First-principles data

ordered Cd0.6Zn0.4Se0.2Te0.5S0.3 [#6] was studied in PBEsol, where its ΔH_mix relative to Cd3Zn2SeTe4 (R3m) and Cd3Zn2SeS4 (R3m) equals 30.19 meV/atom.